First-principles data

Q: What does DFT-PBE give for NaCuZn2H6 (space group Fm-3m)?
A: The D$_{calc}$ is 3.967 g/cm3, the average nearest-neighbour interatomic distance is 1.950 Å, the cell parameter a is 7.205 Å, the average distance from Na to its 12 nearest neighbors is 2.547 Å and the average distance from Cu to its 12 nearest neighbors is 2.547 Å.

Task: estimate the PBE+D3 result for the (110) surface of zinc-blende GaP (space group F-43m) (11.5 Å film).
Answer: calculated bandgap energy 1.1 eV
Measurements on bulk GaP (zinc blende, F-43m) find a band gap of 2.26 eV (indirect).

Task: estimate the DFT-PBE result for a (001) slab of RhRu$_{2}$ (space group C2/c, #15) (8.5 Å thin film).
Answer: calculated bandgap energy 0.0 eV

Task: estimate the DFT-PBE result for a (001) slab of Ni$_{4}$Fe$_{3}$ (space group C2/m, #12) (5.8 Å thin film).
Answer: E$_{vac}$ − E$_{F}$ 4.6 eV

Task: estimate the DFT-PBE result for a (110) slab of HfTiCN (space group P4/mmm, #123) (8.9 Å thin film) (remark: doubtful: it includes the strain energy of another functional's geometry).
Answer: γ$_{surf}$ 1.3 J/m²

Q: What does DFT-PBE give for Ce at the La position ($\mathrm{Ce_{La}}$) in AgLaO$_{2}$ (space group R$\bar{3}$m, #166) (sublattice concentration 1/7)?
A: The net magnetic moment of the simulation cell (spin only) is 0.930 Bohr magnetons and the maximum local spin moment is 0.797 Bohr magnetons.

Q: What does PET-OMAD-S+D3(BJ) (machine-learned potential) give for rhombohedral S1 Sb2 Se1 Te1 (space group R3m)?
A: The average volume per atom is 25 Å³/atom.

Task: estimate the DFT-PBEsol result for NbTiC$_{2}$ (space group R$\bar{3}$m, #166).
Answer: DOS within ~0.2 eV of E$_{F}$ 0.312 states/eV per atom and avg. Fermi velocity v$_{F}$ 6.248 10⁵ m/s

Q: What does DFT (r2SCAN) give for Sc3AlN4 (space group Pm-3m)?
A: The calculated largest E$_{g}$ near the Fermi energy is 0.808 eV and the calculated HOMO-LUMO energy gap ΔE$_{HL}$ is 0.808 eV.

Task: estimate the PBE+D3(BJ) result for Br at the S position ($\mathrm{Br_{S}}$) (site 4 of 7) in Sn$_{4}$S$_{7}$Se (space group P1, #1) (sublattice concentration 1/14).
Answer: energy of substitution 0.0 eV

Task: estimate the PBE+D3(BJ) result for the (010) surface of Ga3Sn (space group Cm) (10.5 Å film).
Answer: DOS within ~0.2 eV of E$_{F}$ 0.242 states/eV per atom

Q: What does DFT (r2SCAN) give for Ta at the Nb position ($\mathrm{Ta_{Nb}}$) (site 1 of 6) in Nb$_{2}$CN (space group P3m1, #156) (16.7% Ta doping)?
A: The cell parameter a is 3.031 Å, the unit cell dimension c is 16.45 Å, the average distance from the impurity site to the 6 nearest atoms is 2.211 Å and the volumetric strain based on volume per atom is -0.036 %.

Q: What does r2SCAN+rVV10 give for a (010) slab of TiGeO$_{4}$ (space group Cmmm, #65) (6.4 Å thin film) (remark: doubtful: it includes the strain energy of another functional's geometry)?
A: The γ$_{surf}$ is 1.1 J/m².

Q: What does r2SCAN+D3(BJ) give for a 2D form of BiSb$_{3}$Se$_{2}$Te$_{4}$ (space group Cm, #8) (1L)?
A: The E$_{f}$ is -0.2 eV/atom.

Task: estimate the MACE-MPA-0 (machine-learned potential) result for a (100) slab of HfLi$_{2}$O$_{3}$ (space group C2/m, #12) (18.7 Å thin film).
Answer: γ$_{surf}$ 0.6 J/m²

Task: estimate the DFT-PBE result for Cl substituting for Se in SiSe2 (space group Ibam) (6.25% Cl).
Answer: calculated largest E$_{g}$ near the Fermi energy 1.180 eV and calculated HOMO-LUMO energy gap ΔE$_{HL}$ 0.000 eV
Experiment gives undoped SiSe2 (phase not stated) a band gap of 2.4 eV.

Task: estimate the PBE+D3(BJ) result for a 2D form of epsilon-GaTe (space group P$\bar{6}$m2, #187) (1L).
Answer: electron affinity 3.8 eV

Q: What does hybrid DFT (HSE06) give for a 2D form of GeSb$_{2}$Se$_{2}$Te$_{2}$ (space group R3m, #160) (1L) (remark: doubtful)?
A: The electron affinity is 5.0 eV.

Task: estimate the DFT (LDA) result for In at the Ga position ($\mathrm{In_{Ga}}$) (next to 3 As and 1 P) in AlGaPAs (space group P3m1, #156) (sublattice concentration 1/8) (remark: doubtful: it includes the strain energy of another functional's geometry).
Answer: energy of substitution 0.5 eV

Q: What does TPSS give for a neutral Ca-site vacancy ($\mathrm{V_{Ca}}$) in In$_{2}$Ca (space group P6$_{3}$/mmc, #194) (supercell size: 36 atoms, chemical potential limit: In-rich) (remark: doubtful: it includes the strain energy of another functional's geometry)?
A: The formation energy is 0.5 eV.

Q: What does DFT-PBE give for a neutral Cd-site vacancy ($\mathrm{V_{Cd}}$) (next to 1 S and 3 Se) in Cd$_{3}$S$_{2}$Se (space group P3m1, #156) (cell size N$_{atoms}$ = 24)?
A: The average outward breathing displacement of the defect's nearest neighbours is -0.154 Å and the greatest distance moved by any host atom is 0.177 Å.

Task: estimate the PET-MAD-S 1.6 (machine-learned potential) result for Si substituting for Ga (site 2 of 3) in Pt4AlGa7 (space group P-43m) (1 in 28).
Answer: energy of substitution 0.2 eV

Q: What does DFT (r2SCAN) give for a neutral Ir-site vacancy ($\mathrm{V_{Ir}}$) in IrTiO$_{4}$ (space group Cmmm, #65) (cell size N$_{atoms}$ = 24)?
A: The DOS within ~0.4 eV of E$_{F}$ is 0.488 states/eV per atom.

Q: What does DFT (r2SCAN) give for Al$_{4}$NiCoRu$_{2}$ (space group Cmmm, #65)?
A: The E$_{f}$ is -0.7 eV/atom.